Computed values

C6Cl6 [P21/c], +1% biaxial strain in the (100) plane by optB86b-vdW → calculated direct band gap 3.435 eV
orthorhombic AgIn5 [Cmmm], biaxially strained by -1.6% in the (100) plane by PET-OMat-S (machine-learned potential) (remark: doubtful: it relaxed to a cell whose proportions differ from the given one's by over 8%) → mean atomic volume 25.6 Å³/atom
tetragonal AgGaS2 by DFT-HSE06 → calculated direct band gap 2.276 eV, orientationally averaged effective hole mass (harmonic average) 0.557 m_e, median energy of optical excitations 6.987 eV [lab value: band gap 2.75 eV (298 K)]
rhombohedral YbBO3 [R-3c] by r2SCAN+SOC (remark: 4f levels left out) → calculated direct band gap 6.319 eV
ZrMnPt2 [Pmmm] by DFT-PBEsol (remark: not the ground state) → mean atomic volume 15.4 Å³/atom
orthorhombic Ba7Y3C2 [Cmmm] by DFT-PBEsol (remark: without LO-TO splitting) → highest phonon wavenumber at q = 0 (without LO–TO splitting) 333 1/cm
orthorhombic Mg5Pt6Al [Immm] by DFT-PBEsol → softest optical mode frequency at q = 0 (negative if unstable) 82.37 1/cm
trigonal Pt2ZrS3Te3 [P3m1], in the Hf2ZrS3Te3 lattice by SCAN → density of states within about 0.2 eV of the Fermi energy 0.366 states/eV per atom